DFT results

When the protonolysis reaction GeH(NH2)3(g) + NH3(g) → Ge(NH2)4(g) + H2(g) is calculated with ωB97X-D3(BJ), the Ge-N bond length in the first product (bond formed by the reaction) is 1.83 angstrom, the Mayer bond order of the new Ge-N bond in the first product is 1.11, the partial atomic charge (Hirshfeld) on Ge in product 1 is 0.53 e, the r(H-H) for the newly formed bond in product 2 is 0.76 angstrom and the bond order (Mayer) of the H-H bond created in the second product is 1.00. When the fourth intermediate in the aqueous cleavage of the Ge-N bond of GeF3-NHGe(OH)3 (a cluster model of the oxidised surface of a nitride of Ge) by HF2⁻ (3 further explicit waters, etchant at 1 mol/L, associative path; at this point: adduct) is calculated with B3LYP-D4/C-PCM, the Ge–N distance to the leaving group is 2.041 angstrom, the Ge–O bond distance (new bond) is 1.892 angstrom and the angle between the newly formed bond and the leaving-group bond is 91 deg.